DFT results

r2SCAN+U gives ZnNi3O7 in R-3 an avg. on-site spring constant k of Zn of 174 N/m, an avg. on-site spring constant k of Ni of 597 N/m and an avg. on-site spring constant k of O of 274 N/m.

r²SCAN predicts that NaInSi2O6 clinopyroxene has an avg. on-site spring constant k of Na of 52 N/m, an avg. on-site spring constant k of In of 306 N/m, an avg. on-site spring constant k of Si of 726 N/m and an avg. on-site spring constant k of O of 325 N/m.